Computed values

Ba3SiO5 [I4/mcm] by r2SCAN0 => net magnetic moment μ 0.00 μ_B/atom
Mg3CdTe4 [P-4m2], point defect O(i) by r2SCAN+rVV10 => binding energy Eb of one inserted O atom 1.31 eV, lattice volume expansion due to a single oxygen interstitial 3.1 Å^3, M_tot(host cell + one O atom) − M_tot(host cell) 0.00 Bohr magnetons